Simulation summary

SevenNet-l3i5 (machine-learned potential) predicts that the (11-20) face of InAlCTe (#160) (5.4 Å thick) has a surface energy of 0.56 J/m². PET-OMAD-S (machine-learned potential) predicts that the (110) face of CuPN2 (#122) (7.7 Å thick) has a surface energy of 1.58 J/m².